Calculated properties

PBEsol at r²SCAN's lattice predicts that lithium at an interstitial site in m-HfO$_{2}$ (charge +1, C1 symmetry) has an average Li–O bond length over 2 bonds to the defect Li of 1.837 angstrom.